formula, symmetry, method, remark, "E_mix (ref. BaSr₂Mg and BaSr₂In, both P4mm) [meV per atom]"
Ba4Sr8Mg3In, I4mm, HSE06, doubtful: it includes the strain energy of another functional's geometry, -5.519